Simulation summary

Formula & Symmetry & System & Functional & Strain energy [meV per atom] & Half-trace of the in-plane stress tensor (compression negative) [GPa] \\
\hline
stannite HgCu₂GeS₄ & I-42m, No. 121 & biaxial ε_∥ = -2%, (100) plane & DFT-r2SCAN & 4.076 & -1.657 \\